Sc6RuIr5 (space group Cmmm) / r2SCAN meta-GGA / absorption of a small sphere in water (400 to 700 nm) 21 μm²/μm³ / absorption of a small sphere in water (700 to 1350 nm) 3.7 μm²/μm³
ZrAuZn₂ (space group F4̄3m, No. 216) / r2SCAN meta-GGA / absorption of a small sphere in water (400 to 700 nm) 13 μm²/μm³ / absorption of a small sphere in water (700 to 1350 nm) 5.1 μm²/μm³